DFT results

Calculations on Zr on Hf's site next to a vacancy of Hf in HfO2 [Pca21] with HSE (remark: Zr_Hf–v_Hf(0) has rearranged away from the named sites; the host may rearrange around Zr_Hf–v_Hf(0); Zr_Hf–v_Hf can rearrange into a lower defect; v_Hf(0) can rearrange into a lower defect; the host may rearrange around v_Hf(0); v_Hf can rearrange into a lower defect) yield a binding energy (positive if they attract) (Fermi level at the host's own trapped hole's level) of 0.04 eV and a binding energy (positive if they attract) (between neutral defects) of 0.04 eV.